Simulation summary

Task: estimate the r2SCAN result for YFe2Co2B in Cmmm, orthorhombic.
Answer: formation energy -0.2 eV per atom